Computed values

- bazirite (BaZrSi3O9): r2SCAN meta-GGA calculated band gap 5.4 eV
- trigonal Ba3MgSi2O8 (space group No. 147): r2SCAN meta-GGA calculated band gap 5.6 eV